DFT results

r²SCAN+rVV10 run on LaAgSnSe₃ [P2₁/m, no. 11] finished: rms displacement at 298 K (Sn, a) = 0.131 Å, rms displacement at 298 K (Sn, b) = 0.119 Å, rms displacement at 298 K (Sn, c) = 0.137 Å, rms displacement at 298 K (Se, a) = 0.113 Å, rms displacement at 298 K (Se, b) = 0.100 Å, rms displacement at 298 K (Se, c) = 0.108 Å
r2SCAN run on LT-Mg₂NiH₄ finished: rms displacement at 298 K (H, a) = 0.179 Å, rms displacement at 298 K (H, b) = 0.169 Å, rms displacement at 298 K (H, c) = 0.174 Å
r²SCAN+rVV10 run on Rb3PS4 [Pnma] finished: rms displacement at 298 K (Rb, a) = 0.161 Å, rms displacement at 298 K (Rb, b) = 0.195 Å, rms displacement at 298 K (Rb, c) = 0.160 Å, rms displacement at 298 K (P, a) = 0.117 Å, rms displacement at 298 K (P, b) = 0.138 Å, rms displacement at 298 K (P, c) = 0.116 Å
r2SCAN run on Sr₂Sn₃O₈ [C2/m, no. 12] finished: rms displacement at 298 K (O, a) = 0.084 Å, rms displacement at 298 K (O, b) = 0.081 Å, rms displacement at 298 K (O, c) = 0.082 Å
r²SCAN+U run on FrLuMo₂O₈ [P3̄m1, no. 164] finished: rms displacement at 298 K (O, c) = 0.176 Å, rms displacement at 298 K (O, perpendicular to c) = 0.173 Å
r²SCAN+U run on Sr₂GdMoO₆ [P2₁/c, no. 14] finished: rms displacement at 298 K (Sr, a) = 0.086 Å, rms displacement at 298 K (Sr, b) = 0.089 Å, rms displacement at 298 K (Sr, c) = 0.091 Å, rms displacement at 298 K (Gd, a) = 0.066 Å, rms displacement at 298 K (Gd, b) = 0.065 Å, rms displacement at 298 K (Gd, c) = 0.068 Å
r²SCAN+rVV10 run on Sr2MgAs2 [Cmc21] finished: rms displacement at 298 K (As, a) = 0.085 Å, rms displacement at 298 K (As, b) = 0.097 Å, rms displacement at 298 K (As, c) = 0.104 Å
r2SCAN run on CaCo2Ga3 [Cmcm] finished: rms displacement at 298 K (Ga, a) = 0.093 Å, rms displacement at 298 K (Ga, b) = 0.087 Å, rms displacement at 298 K (Ga, c) = 0.080 Å
r²SCAN+U run on CoSn(BO₃)₂ [R3̄, no. 148] finished: rms displacement at 298 K (Co, c) = 0.072 Å, rms displacement at 298 K (Co, perpendicular to c) = 0.064 Å, rms displacement at 298 K (Sn, c) = 0.060 Å, rms displacement at 298 K (Sn, perpendicular to c) = 0.055 Å, rms displacement at 298 K (B, c) = 0.074 Å, rms displacement at 298 K (B, perpendicular to c) = 0.062 Å
r2SCAN run on SmCuS₂ [P2₁/c, no. 14] finished: rms displacement at 298 K (S, a) = 0.086 Å, rms displacement at 298 K (S, b) = 0.081 Å, rms displacement at 298 K (S, c) = 0.085 Å
r2SCAN run on GdCu₂O₄ [C2/c, no. 15] finished: rms displacement at 298 K (Gd, a) = 0.066 Å, rms displacement at 298 K (Gd, b) = 0.060 Å, rms displacement at 298 K (Gd, c) = 0.066 Å, rms displacement at 298 K (Cu, a) = 0.071 Å, rms displacement at 298 K (Cu, b) = 0.058 Å, rms displacement at 298 K (Cu, c) = 0.071 Å
r2SCAN run on BaPr₂CuO₅ [P4/mbm, no. 127] finished: rms displacement at 298 K (O, c) = 0.087 Å, rms displacement at 298 K (O, perpendicular to c) = 0.094 Å